Calculated properties

Formula & Space group & Case & Functional & Remark & Result \\
\hline
barium gold germanide (BaAu3Ge) & P4/nmm, #129 & - & AM05 & doubtful: it includes the strain energy of another functional's geometry & formation energy from the elements -0.51 eV/atom \\
Au2AsPO8 & P-4, #81 & - & WC & - & formation energy from the elements -0.93 eV/atom \\
Ta2NbV3N6 & P-6 & - & TM & - & electronic density of states near the Fermi level (within about 0.4 eV) 0.262 states/eV per atom \\
barium arsenide (BaAs2) & Pc, #7 & P incorporated on the As sublattice (P_{As}) (site 4 of 6), 1 in 24 & HSE06 & - & theoretical maximum bandgap in the neighbourhood of the Fermi energy 0.950 eV; theoretical energy of the lowest unoccupied state relative to the highest occupied state 0.950 eV \\
lanthanum silver arsenide (La2AgAs) & Cmcm, #63 & - & r²SCAN & - & electronic density of states near the Fermi level (within about 0.2 eV) 0.657 states/eV per atom \\
SrAuP & P213 & Y substituting for Sr, 1 in 8 & PBEsol & - & substitution energy E_sub 0.27 eV \\
Cs2VCl4Br2 & I4/mmm, #139 & - & MACE-MPA-0 (machine-learned potential) & - & B0 7 GPa \\
Na4Cd4As3P & P-43m & - & LDA & - & NaCdAs–NaCdP mixing energy (F-43m endmembers as reference) 2.081 meV per atom \\
rock-salt TiN & Fm-3m & Pd substituting for Ti, 1 in 27 & r2SCAN+SOC & - & electronic density of states near the Fermi level (within about 0.4 eV) 0.376 states/eV per atom \\
intermetallic HfFePtAl & F-43m, #216 & Ga incorporated on the Al sublattice (Ga_{Al}), 1 in 8 & r2SCAN+rVV10 & - & substitution energy E_sub 0.51 eV \\
intermetallic Pd3In & P63/mmc, #194 & (0001) slab, 9.1 Å film & r²SCAN & - & surface energy σ 1.34 J/m2 \\
Sr5N2S2 & C2/m, #12 & (0 1 0) slab, 9.7 Å film & HSE06 & - & theoretical minimum direct energy gap 1.537 eV \\